DFT results

Crystal & Symmetry & Case & Method & Surface formation energy [J/m²] \\
\hline
RbNa4I5 & C2/m & (100) surface, 13.4 Å film & PET-OMAD-S (machine-learned potential) & 0.2 \\